Calculations on ordered In0.5Ga0.25Al0.25P (P1) (ordering with Cm symmetry, 54% of pairs unlike) with r2SCAN meta-GGA (remark: doubtful: it includes the strain energy of another functional's geometry) yield a total energy with respect to the Cm configuration with 46% unlike-atom pairs of -11.87 meV per atom. Calculations on ordered In0.25Ga0.25Al0.5Sb (P1) (ordering with P1 symmetry, 50% of pairs unlike) with DFT (PBEsol) yield a total energy with respect to the Cm configuration with 46% unlike-atom pairs of 0.849 meV per atom. Calculations on Hg4S2SeTe (P1) (P1 order with 58% unlike pairs) with DFT (PBEsol) yield a total energy with respect to the Cm configuration with 46% unlike-atom pairs of -7.555 meV per atom. With AM05, we obtain for In4NPAs2 (P1) (ordering with P1 symmetry, 50% of pairs unlike) a total energy with respect to the Cm configuration with 46% unlike-atom pairs of -8.755 meV per atom. With DFT (PBE), we obtain for ordered GaP0.25As0.25Sb0.5 (P1) (ordering with P1 symmetry, 54% of pairs unlike) a total energy with respect to the Cm configuration with 46% unlike-atom pairs of -20.99 meV per atom.